DFT-r2SCAN gives V$_\text{Nb}$[0] in tetragonal bismuth orthoniobate [I4$_1$/a, No. 88] (simulation box of 24 atoms) a net spin magnetic moment per cell of 1 Bohr magnetons and a largest on-site spin moment of 0.106 Bohr magnetons.
DFT-r2SCAN predicts that V$_\text{As}$[0] (site 1 of 2) in trigonal Ga$_6$SbAs$_5$ [P31m, No. 157] (simulation box of 36 atoms) (remark: doubtful) has a net spin magnetic moment per cell of 0.250 Bohr magnetons and a largest on-site spin moment of 0.024 Bohr magnetons.
r2SCAN+D3(BJ) predicts that V$_\text{H}$[0] (site 1 of 2) in rhombohedral HfSeH$_2$ [R3m, No. 160] (simulation box of 32 atoms) (remark: doubtful: the moment doesn't fit the electron count, so bands are partly filled on this k-mesh) has a net spin magnetic moment per cell of 0.778 Bohr magnetons and a largest on-site spin moment of 0.055 Bohr magnetons.
r2SCAN+rVV10 predicts that V$_\text{Se}$[0] in monoclinic FeSeO$_3$F [P2$_1$/c, No. 14] (simulation box of 48 atoms) (remark: not the ground state) has a net spin magnetic moment per cell of 40 Bohr magnetons and a largest on-site spin moment of 4.085 Bohr magnetons.
DFT-PBEsol gives Co$_\text{Ag}$ in rhombohedral Ag$_3$NO$_3$Se [R3c, No. 161] (1 of 12 replaced) (remark: doubtful: the moment doesn't fit the electron count, so bands are partly filled on this k-mesh) a net spin magnetic moment per cell of 2.376 Bohr magnetons and a largest on-site spin moment of 2.023 Bohr magnetons.
SCAN+rVV10 predicts that As$_\text{Mo}$ in scheelite-type strontium molybdate(VI) (1 of 4 replaced) has a net spin magnetic moment per cell of 1 Bohr magnetons and a largest on-site spin moment of 0.191 Bohr magnetons.
DFT-r2SCAN gives V$_\text{Tl}$[0] in monoclinic RbTlS [C2/m, No. 12] (simulation box of 36 atoms) a net spin magnetic moment per cell of 1 Bohr magnetons and a largest on-site spin moment of 0.103 Bohr magnetons.
r2SCAN+D3(BJ) gives V$_\text{Sr}$[0] (8-fold site) in rhombohedral Sr$_4$HfO$_6$ [R-3c, No. 167] (simulation box of 44 atoms) a net spin magnetic moment per cell of 2 Bohr magnetons and a largest on-site spin moment of 0.464 Bohr magnetons.